DFT results

[hybrid DFT (HSE06)] LuTl2InCl6 in R3: calculated smallest direct gap = 4.454 eV, hole mass (harmonic mean over directions) = 1.014 m_e, shear modulus (Hill average) = 3.94 GPa, Young's modulus (Hill average) = 10.85 GPa, elastic constant C11 = 24.26 GPa, elastic constant C12 = 17.61 GPa
[PBEsol+SOC] Pt3Se4Te2 in P-3m1: density of states within about 0.2 eV of the Fermi level = 0.323 states/eV per atom
[hybrid DFT (HSE06)] Zr2PdSb3 in P-4m2, +3% biaxial strain in the (001) plane, other dimensions held: lowest optical phonon at the zone centre (negative if imaginary) = 44.98 cm⁻¹
[optPBE-vdW] Ti3AuAl2 in P4/mmm: elastic constant C33 = 173.6 GPa, elastic constant C44 = 96.30 GPa, Drude plasma energy (mean over directions) = 4.135 eV, Drude plasma energy (in the basal plane) = 4.553 eV, Drude plasma energy (along c) = 3.136 eV, resistivity times mean free path, ρλ (mean over directions) = 10.09 10⁻¹⁶ Ω m²
[r²SCAN+D3(BJ)] SbF3 in Cmcm (remark: without LO-TO splitting): top optical phonon = 500 cm⁻¹
[DFT (PBEsol)] BaB2HfO6 in R-3c: hole mass (harmonic mean over directions) = 7.675 m_e, shear modulus (Hill average) = 35.46 GPa, Young's modulus (Hill average) = 95.02 GPa, elastic constant C11 = 232.9 GPa, elastic constant C12 = 80.73 GPa
[DFT (PBEsol)] PdIrGeSi in Cmmm: density of states within about 0.2 eV of the Fermi level = 0.374 states/eV per atom
[WC] LuHfNO2 in I2_12_12_1: calculated smallest direct gap = 2.825 eV